{"compound": "MoCl₄* → MoCl₃* + Cl* on Mo(111)", "method": "rev-vdW-DF2", "remark": "this method missed its lab check; it probably has a faster way to split; the saddle is mainly another motion than the bond's breaking; further bonds break past the saddle", "energy barrier for the surface reaction from the adsorbed initial state [eV]": 0.07, "transition-state energy relative to the gas-phase reactant [eV]": -5.59}